Task: estimate the r2SCAN+SOC result for electrons as charge carriers in Mg2AsPO7 in Cm, no. 8.
Answer: Seebeck coefficient at 600 K and a carrier concentration of 1e+18 cm⁻³ -498 μV/K, Seebeck coefficient at 600 K and a carrier concentration of 1e+19 cm⁻³ -302 μV/K and Seebeck coefficient at 600 K and a carrier concentration of 1e+20 cm⁻³ -128 μV/K

Task: estimate the r2SCAN and r2SCAN+rVV10 result for Bi2Se2S in R3m, no. 160.
Answer: ordinary index of refraction no (E ⊥ c) 4.053 and index of refraction for c-polarized light 3.131

Task: estimate the r2SCAN result for CaZn2As2 in P-3m1, no. 164.
Answer: frequency-pressure slope of the highest phonon mode 4.2 cm-1/GPa, −∂ln ν/∂ln V for the topmost phonon mode 1.26, lowest mode Grüneisen parameter γi, excluding modes below 50 cm-1 1.1 and volumetric elastic modulus 65 GPa

Q: What does HSE06+SOC give for electrons in Zn(NH3)2Se4 in P21?
A: The Seebeck coefficient at 300 K and a carrier concentration of 1e+18 cm⁻³ is -533 μV/K, the Seebeck coefficient at 300 K and a carrier concentration of 1e+19 cm⁻³ is -336 μV/K, the Seebeck coefficient at 300 K and a carrier concentration of 1e+20 cm⁻³ is -148 μV/K and the Seebeck coefficient at 300 K and a carrier concentration of 1e+21 cm⁻³ is -31 μV/K.

Task: estimate the r2SCAN result for Ba2Ru7O18 in P-1, no. 2.
Answer: average self-force constant of Ba 74 N/m, average self-force constant of Ru 485 N/m and average self-force constant of O 207 N/m

Q: What does r2SCAN+rVV10 give for beryllium telluride in R-3m, no. 166?
A: The u_rms,∥c(Be, 298 K) is 0.156 Å, the rms thermal displacement of Be atoms normal to the c axis at 298 K is 0.111 Å, the u_rms,∥c(Te, 298 K) is 0.138 Å and the rms thermal displacement of Te atoms normal to the c axis at 298 K is 0.098 Å.

Q: What does HSE06+SOC give for Ag2MgSnSe4 in I-42m, no. 121?
A: The intrinsic carrier concentration at 600 K is 1.4e+15 cm⁻³ and the intrinsic carrier concentration at 900 K is 7.7e+16 cm⁻³.

Q: What does r2SCAN+U give for Na2Li3FeO4 in Pnnm, no. 58 (for T = 300 K)?
A: The phonon frequency below which 50% of the heat is carried is 62 1/cm and the phonon frequency below which 90% of the heat is carried is 171 1/cm.

Task: estimate the r2SCAN result for BaP3 in C2/m (at 600 K).
Answer: intragrain lattice thermal conductivity along a for a grain size of 100 nm 1.6 W/(m·K), intragrain lattice thermal conductivity along b for a grain size of 100 nm 1.1 W/(m·K) and lattice contribution to the thermal conductivity along c within one grain of size 100 nm 0.85 W/(m·K)

Task: estimate the HSE06+SOC result for p-type carriers in NaSbP2S6 in P21, no. 4.
Answer: Seebeck coefficient at 300 K and a carrier concentration of 1e+18 cm⁻³ 601 μV/K, Seebeck coefficient at 300 K and a carrier concentration of 1e+19 cm⁻³ 404 μV/K, Seebeck coefficient at 300 K and a carrier concentration of 1e+20 cm⁻³ 217 μV/K and Seebeck coefficient at 300 K and a carrier concentration of 1e+21 cm⁻³ 91 μV/K

Q: What does r2SCAN give for magnesium fluorosilicate in R-3, no. 148 (for T = 600 K)?
A: The phonon frequency below which 50% of the heat is carried is 83 1/cm and the phonon frequency below which 90% of the heat is carried is 401 1/cm.

Q: What does r2SCAN+rVV10 and r2SCAN give for Cd4TeSe3 in P-43m?
A: The Raman shift Δν̃ of the most intense peak is 139 1/cm, the Raman peak area percent (strongest line) is 80, the Raman efficiency dS/dΩ of the most intense line is 530 ×10⁻⁹ per cm per sr, the Raman scattering efficiency integrated over the whole spectrum is 670 ×10⁻⁹ per cm per sr and the average ion-clamped dielectric constant is 6.86.